1. Mg₆S₅Se in C2/m: HSE06 hybrid DFT lattice constant a 6.419 Å, lattice constant b 11.12 Å, lattice constant c 6.417 Å
2. Al₂Ga₂P₃Sb in Pm, Hg_Ga (next to 3 P and 1 Sb), 1/8 substitution: PBEsol+D3(BJ) (remark: doubtful: it includes the strain energy of another functional's geometry) substitution energy 1.39 eV
3. CoTi₂ in I4/mcm, (1 0 0) surface plane, film thickness 5.8 Å: MEAM (force field) surface energy 2.40 J/m2
4. NiIr₄ in I4/m, (1 0 0) surface plane, film thickness 14.9 Å: DFT (PBEsol) work function 5.10 eV
5. PdTi₈Si₂Sb₄ in C2, neutral Pd_Sb, 30 atoms/cell: HSE06 hybrid DFT density of states within about 0.4 eV of the Fermi level 0.657 states/eV per atom
6. AgCuTl2Cl6 in I4/mmm: r2SCAN meta-GGA density of states within about 0.4 eV of the Fermi level 0.216 states/eV per atom
7. monoclinic Ga2S3 in Cc: HISS computed widest gap near the Fermi level 3.494 eV, computed gap between filled and empty levels 3.494 eV; vs expt.: band gap 3.2 eV
8. SnSi₅C₂Ge₄ in P1, neutral V_C (next to 3 Si and 1 Sn), 24 atoms/cell: DFT-LDA density of states within about 0.4 eV of the Fermi level 0.210 states/eV per atom
9. SrBaSi in Pnma: LAK (remark: doubtful: it includes the strain energy of another functional's geometry) energy of formation -0.39 eV/atom
10. Cu₂Tl₂GeTe₄ in Fmm2: HSE06 hybrid DFT (remark: doubtful) computed widest gap near the Fermi level 0.627 eV, computed gap between filled and empty levels 0.627 eV
11. γ-titanium aluminide, Ru_Ti, x_Ru = 12.5%: DFT (PBEsol) density of states within about 0.4 eV of the Fermi level 0.863 states/eV per atom
12. TaS₅ in P2₁/m, free-standing 2D crystal, 1-layer: mBEEF (remark: doubtful: it includes the strain energy of another functional's geometry) energy of formation -0.39 eV/atom
13. GaZr₂C in R3m, (112̄0) surface plane, film thickness 8.2 Å: r2SCAN meta-GGA work function 2.75 eV
14. hexagonal zinc telluride in P6₃mc, Fe_Zn, x_Fe = 5.56%: r2SCAN meta-GGA net spin moment of the cell 4 μB, largest spin moment on one atom 3.433 μB
15. Ag₂BaBSe₄ in I4̄2m, Al_B, 1/4 substitution: r2SCAN+SOC (remark: doubtful: it includes the strain energy of another functional's geometry) substitution energy -2.00 eV
16. BaBe2ZnB2O6F2 in P-3, neutral Zn-on-Be antisite, 42-atom cell, from the pure elements: SevenNet-0 (machine-learned potential) defect formation energy 3.50 eV
17. BaGeAs₂ in I4̄2d: DFT (PBEsol) shear modulus (Hill average) 18.08 GPa, Young's modulus (Hill average) 47.63 GPa, elastic constant C11 92.42 GPa, elastic constant C12 47.91 GPa, elastic constant C13 26.11 GPa, elastic constant C33 44.36 GPa
18. PtNi₄Co₂Mn in Fmm2: DFT (PBEsol) volume 11.3 Å³/atom
19. Tl₂MgSiSe₄ in I4̄2m: HSE06 hybrid DFT volume 27.2 Å³/atom
20. Ru5Rh3Co4 in P3m1: r2SCAN meta-GGA lattice constant a 2.667 Å, lattice constant c 24.97 Å
21. Ti₅S₄ in I4/m, Cl_S, 1/12 substitution: SOGGA density of states within about 0.4 eV of the Fermi level 0.722 states/eV per atom
22. WHfTeS3 in Cm: rev-vdW-DF2 (remark: doubtful: it includes the strain energy of another functional's geometry) energy of mixing from WHfTe4 and WHfS4 in the Cm structure 16.13 meV/atom
23. BiHf₄AsP₂ in P6̄m2, Ti_Hf (3-fold site), 1/16 substitution: DFT (PBEsol) substitution energy 0.10 eV
24. BiLa₂SbO₈ in C2: DFT (PBEsol) computed band gap 1.22 eV
25. NiFe₃Mn in R3m: PET-OMat-S (machine-learned potential) bulk modulus 110 GPa
26. Nb₄GeSe₈ in P1̄: HSE06 hybrid DFT density of states within about 0.4 eV of the Fermi level 0.391 states/eV per atom
27. Z phase (CrNbN), W_Nb, 1/8 substitution: LAK (remark: doubtful: it includes the strain energy of another functional's geometry) substitution energy 2.05 eV
28. In₅FeLa in P4/mmm, neutral Laᵢ, 28 atoms/cell: DFT (PBEsol) (remark: not the ground state) largest shift of a host atom 0.686 Å
29. Zr₂Sc₂N₃ in C2/m: DFT (PBEsol) bulk modulus 179 GPa
30. NiRb₂Br₄Cl₂ in I4/mmm, neutral Rbᵢ, 36 atoms/cell: DFT (PBEsol) density of states within about 0.4 eV of the Fermi level 0.273 states/eV per atom
31. Hf₃Sc₂YN₆ in C2/m: BEEF-vdW density of states within about 0.4 eV of the Fermi level 0.243 states/eV per atom
32. W₂S₃Se in Imm2, neutral Oᵢ, 24 atoms/cell: GFN1-xTB (tight binding) (remark: doubtful: it relaxed to a cell whose proportions differ from the given one's by over 8%) computed widest gap near the Fermi level 0.824 eV, computed gap between filled and empty levels 0.824 eV